Calculated properties

compound & space group & theory & result \\
\hline
La3GdO & Pm-3m, cubic & r²SCAN+rVV10 & lowest plasmon frequency 10.59 eV \\
Sc11Ir4 & Fm-3m, cubic & r²SCAN & lowest plasmon frequency 12.59 eV \\
Co3Ga2Al & P4/mmm, tetragonal & r²SCAN & lowest plasmon frequency 18.81 eV; width of the hyperbolic frequency range 0.00 eV \\
SrAuIn & P-6m2, hexagonal & r²SCAN & lowest plasmon frequency 2.18 eV; width of the transparent region above the plasmon frequency 0.00 eV \\
Ni5Sb2 & C2/m, monoclinic & r²SCAN & lowest plasmon frequency 17.03 eV \\
Co3AlSi5 & C2/c, monoclinic & r²SCAN & lowest plasmon frequency 19.86 eV \\
NiRhP & P-62m & r²SCAN & lowest plasmon frequency 22.95 eV; width of the hyperbolic frequency range 0.00 eV \\
CaIrCu & Imma, orthorhombic & r²SCAN & lowest plasmon frequency 11.70 eV \\
antiperovskite Mn3IrN & - & r²SCAN & lowest plasmon frequency 20.17 eV \\
Hf2PdH2 & I4/mmm & r²SCAN & lowest plasmon frequency 16.17 eV \\
Sc4Pd3Ag & P4/mmm, tetragonal & r²SCAN & lowest plasmon frequency 10.96 eV \\
Sr2Au4Zn2Ga & I4/mmm, tetragonal & r²SCAN & lowest plasmon frequency 4.11 eV; width of the transparent region above the plasmon frequency 0.00 eV \\